DFT results

| formula | space group | case | method | remark | result |
|---|---|---|---|---|---|
| ordered Hf0.5Zr0.5O2 | Pc | N_O–Si_Hf, an ordered alloy, in its lowest form at each charge | r2SCAN | not checked against measurements | relaxation volume (charge -1, Fermi level at the valence band top) 8.4 Å³; relaxation volume (charge -1, Fermi level at the conduction band bottom) 6.3 Å³; slope of the formation energy with tensile biaxial strain in the (001) plane (charge -1, Fermi level at the valence band top) -142 meV/%; slope of the formation energy with tensile strain under uniaxial stress along [100] (charge -1, Fermi level at the valence band top) -37 meV/% |
| AuAl | P21/m | interstitial Au, cell with β = 92° | r2SCAN | - | relaxation volume (240-site supercell) 22.4 Å³; distance from the defect atom to the nearest Al atom 2.44 Å; Bader charge of the Au defect atom -1.65 e |
| Rh2Si | Pnma | Vac_Si center | r2SCAN | - | relaxation volume (96-site supercell) -6.0 Å³ |
| diamond cubic Si | - | Zn_Si center, in its lowest form at each charge | r2SCAN | the spin is unsure | relaxation volume (charge 0) 2.1 Å³; slope of the formation energy with tensile biaxial strain in the (001) plane (charge 0) -16 meV/%; slope of the formation energy with tensile strain under uniaxial stress along [110] (charge 0, minimum over orientations) -21 meV/%; slope of the formation energy with tensile strain under uniaxial stress along [110] (charge 0, maximum over orientations) 6 meV/% |